First-principles data

formula & space group & functional & result \\
\hline
Ag$_2$FeGeS$_4$ & No. 121 & DFT-r2SCAN & silver 4d occupation number per atom 9.8; band center ε_4d − E$_{VBM}$ of occupied Ag states -3.60 eV; iron 3d occupation number per atom 6.4; band center ε_3d − E$_{VBM}$ of occupied Fe states -2.98 eV; germanium 4s occupation number per atom 1.2; band center ε_4s − E$_{VBM}$ of occupied Ge states -10.74 eV \\
half-Heusler HfPdSn & No. 216 & DFT-r2SCAN & tin 5p occupation number per atom 3.1; band center ε_5p − E$_{VBM}$ of occupied Sn states -2.73 eV \\
Sc$_4$Pd$_2$Cu & No. 166 & DFT-r2SCAN & scandium 3d occupation number per atom 1.8; Sc 3d-band center vs. E$_F$ (occupied states) -1.92 eV; palladium 4d occupation number per atom 9.2; Pd 4d-band center vs. E$_F$ (occupied states) -3.94 eV; copper 3d occupation number per atom 9.7; Cu 3d-band center vs. E$_F$ (occupied states) -3.29 eV \\
NaCePuCl$_6$ & No. 102 & r2SCAN+U & plutonium 5f occupation number per atom 5.8; band center ε_5f − E$_{VBM}$ of occupied Pu states -0.80 eV; chlorine 3p occupation number per atom 5.5; band center ε_3p − E$_{VBM}$ of occupied Cl states -5.47 eV \\